Ia-3 In2O3 containing 1.9×10²¹ Ce atoms/cm³ in place of 6.25% of the In atoms, r2SCAN cell dimensions of the dopant-free crystal, periodic neutral dopants on 6-coordinate sites with O ligands, local point group 2, spin-orbit effects excluded; HSE06 on r2SCAN geometries (remark: this method missed its lab check; another form is close in energy, and other methods may prefer it; dopant states pin the Fermi level, so the carrier count is an estimate); calculated ΔEg on doping (host-like band edges) 0.294 eV
a-Al2O3 on a-InGaZnO4, In atom (bonded to 1 N at 2.12 Å and 5 O at 2.17 to 2.45 Å; bonded to the added N; 1.0 Å into the amorphous InGaZnO4 from the interface) at an O vacancy with added N (charge -1; 0.1 Å into the amorphous InGaZnO4 from the interface) in a stack; HSE06 ΔSCF (remark: atoms' shifts narrowly missed their lab check; one small model of the interface; includes a wider rearrangement of the stack); core-level shift (CLS) of In 3d from its mean binding energy inside the pristine (defect-free) amorphous InGaZnO4 -0.65 eV
Si3≡Si• dangling bond near the HfSiO4/Si(001) interface, 0.5 Å into the Si from interface 2, the lower (001) face of Si against HfSiO4, total charge 0, reaction: Si-Cl + H2O → Si-OH + HCl; HISS (remark: one path at one site in one model; more than one step, with one saddle converged; not checked against measurements); ΔE‡ (forward) 1.45 eV
amorphous In-Ga oxide (In:Ga = 1:1), Ga atom (neighbours O at 1.82, 1.85 and 1.91 Å; H at 1.60 Å; nearest metal In at 2.94 Å; 1.6 Å from the defect) at an O vacancy holding one H (charge 0; as H on metal; the missing O was bonded to 1 In and 2 Ga; nearest metals Ga at 2.0 Å, Ga at 2.3 Å, In at 2.4 Å, In at 2.7 Å and In at 3.5 Å); HSE06 on r2SCAN geometries (remark: a learned potential made the glass; this form is never the stable one in HSE06); s-projected atomic spin population (PAW sphere) 0.007 electrons; p-electron spin moment of the atom within its PAW sphere 0.010 electrons; spin-up minus spin-down d occupation in the atom's PAW sphere 0.002 electrons
hydrogen interstitial defect in a-In-La-O, In/La = 5/1, mean value over the sites; HISS + transition-state theory with r2SCAN prefactors (remark: a learned potential made the glass; not checked against measurements; a larger cell would probably lower r2SCAN's barrier at some sites); log₁₀ Γ (Γ in s⁻¹), minimum-barrier hop from metal-bonded H to hydroxyl, charge -1, T = 100 °C -3.2; log₁₀ Γ (Γ in s⁻¹), minimum-barrier hop from metal-bonded H to hydroxyl, charge -1, T = 250 °C 1.4; log₁₀ Γ (Γ in s⁻¹), minimum-barrier hop from metal-bonded H to hydroxyl, charge -1, T = 400 °C 4.0
Mo substituting for Si at the coincidence interface of tetragonal WSi2(110) with Ti-terminated TiN(111), one solute atom per 0.71 nm², matched at 4:9 surface cells, rotated by 0.2°, TiN strained by 1.2% and 0.4%; DFT (r2SCAN) (remark: this method missed its lab check; an idealized interface, with no sites tried inside the TiN; the conductor would break within itself first); Rice-Wang change in work of separation per solute atom, solute on the WSi2 fracture surface (negative if embrittling) -1.05 eV; W_sep(segregated) − W_sep(clean) per unit area, solute on the WSi2 fracture surface -0.24 J/m2
(101)-oriented α-cristobalite SiO2 with 4.9 single surface silanol groups per square nanometer, etch step (*O)3SiCl + HCl(g) + H2O(g) → (*O)2SiCl2 + *OH + H2O(g) (HCl breaking the Si-O back bond, with H2O as the proton's relay), supercell cross-section 1.63 nm²; RPBE//r2SCAN+rVV10 (remark: not checked against measurements; a better way to the gas may need less); desorption energy of the gas-phase product -0.10 eV
aqueous-phase water attack that cleaves the Si-O bond of a low-k carbon-doped oxide model (the Si(CH3)(OH)2-OSiH3 cluster), associative pathway in pure water, 4 extra explicit H2O; B3LYP-D4/C-PCM (remark: this method missed its lab check); rise in G at 25 °C evaluated between the same two points as the ωB97M-V barrier 109.1 kJ mol⁻¹
beta-Ga2O3 (C2/m), Fe on Ga's site next to Ge on Ga's site, in its lowest form at each charge; DD-r2SCAN (remark: the pair may not be bound; not checked against measurements); transition level ε(2+/+) measured from the VBM 0.68 eV; pressure derivative of the (+2/+1) level position above the valence-band maximum 15 meV/GPa; pressure coefficient of the (+2/+1) transition level relative to the conduction band, as depth below the CBM 30 meV/GPa
Rh(111) (clean surface), ordered monolayer of the carboxylic acid C9H18O2 (R-COOH → RCOO* + ½ H2, R = octyl), 5.36 molecules per square nanometre, with 1 in the computational cell; BEEF-vdW on rev-vdW-DF2 geometries (remark: this kind of calculation missed its lab check; such changes were mostly too negative); ΔWF upon coating -1.56 eV
amorphous InGaZnO4 with 6.9 OH per nm², band of the Si-H stretch of SiH3 bonded to O (the highest in wavenumber of 3 such; one mode per cell) at the reacting site before the step O-H* + O-SiH3* → (O)2SiH2* + H2 (earlier: SiH3(NiPr2) binds at O-H and loses NiPr2 as HNiPr2), 1.2 nm² cell; rev-vdW-DF2 (remark: such values missed their lab check in r2SCAN+rVV10; one small patch, and a learned potential made the glass); band position (harmonic approximation) 2162 cm⁻¹
zirconium(IV) oxide (Pca21), polar orthorhombic structure with a > c > b, pulled along [100], all other stress components relaxed to zero; DFT (r2SCAN); shortest Zr–O bond length at peak stress among bonds present in the unstrained crystal 2.03 Å; largest separation of initially neighbouring zirconium and oxygen atoms at the highest stress reached 2.48 Å; minimum O–O distance at maximum stress among atoms that are neighbors in the unstrained crystal 2.58 Å; length of the longest original O–O bond at the stress maximum 2.58 Å